- CuSn2 (Fm-3m, cubic): PET-OMAD-S (machine-learned potential) volume 21.7 Å³/atom